Calculated properties

compound  symmetry  system  theory  volume [Å^3/atom]
Sn3Si3P8  Pm, no. 6  -  LDA  23
C10H16N2S2  P-1  at 1 GPa  PET-OMAD-S+D3(BJ) (machine-learned potential)  9